First-principles data

PBE0-D3(BJ)/SMD//B3LYP-D4 with no outer waters run on aqueous conversion of [Cu(C10H12N2O8)(H2O)]³⁻ (distorted trigonal bipyramidal, singlet, ligand bound by 2 amine N and 2 carboxyl O) to [Cu(C10H12N2O8)]³⁻ (trigonal bipyramidal, singlet, ligand bound by 2 amine N and 3 carboxyl O), balanced by liquid water; ligand, in any protonation state: ethylenediaminetetraacetate (remark: not checked against measurements) finished: standard Gibbs energy change at 25 °C = -4.7 kJ/mol